crystal, symmetry, case, functional, remark, energy of substitution [eV]
Al9Cu4Ni2, "P-3m1, #164", "Ag_Ni, site fraction 1/6", PBEsol, -, 2.0
cubic PdSe2, -, "Ge_Pd, site fraction 1/8", MACE-MPA-0 (machine-learned potential), -, 0.8
SnVHf10Sb4, "C2, #5", "Zr_Hf (6-fold site), site fraction 1/20", r2SCAN, -, -0.3
SeS, "P2_12_12_1, #19", "Te_Se (site 2 of 2), site fraction 1/16", rVV10, -, 0.1
NbCs2OCl5, "I4mm, #107", "Br_Cl (site 1 of 2), site fraction 1/20", r2SCAN, -, 0.4
LiMnPO5, P-1, "Si substituting for P, 1 in 4", r2SCAN, -, 0.5
ZnAg3Sr2, "Fmmm, #69", "Ga_Zn, site fraction 1/6", vdW-DF-cx, doubtful: it includes the strain energy of another functional's geometry, -0.4
Ni8Mn3Sc, "P3m1, #156", "Cu_Ni (site 1 of 4), site fraction 1/24", r2SCAN, -, 0.3
Ru2EuP2, "I4/mmm, #139", "Os_Ru, site fraction 1/10", PBEsol, -, 0.7
beta-MoSi2, -, "Ti_Si, site fraction 1/18", r2SCAN, -, 0.4
ZrScP2, "R-3m, #166", "Ti_Zr, site fraction 1/7", r2SCAN, -, 0.8
C15 TaCo2, Fd-3m, "La substituting for Ta, 1 in 8", HSE06, "doubtful: the run may have ended in a false, metastable or unconverged electronic or spin state", 0.8
HfZr3N4, P4/mmm, "P substituting for N (next to 6 Zr), 1 in 16", GAM, doubtful: it includes the strain energy of another functional's geometry, 2.3
NbZrB2, "C2, #5", "C_B (9-fold site), site fraction 1/14", HSE06, -, 1.0
PtTe2, "C2/m, #12", "Nb_Pt, site fraction 1/12", vdW-DF2, doubtful: it includes the strain energy of another functional's geometry, 0.4
Ba2ScZrO6, Fm-3m, "S substituting for O, 1 in 18", TM, doubtful: it includes the strain energy of another functional's geometry, 3.1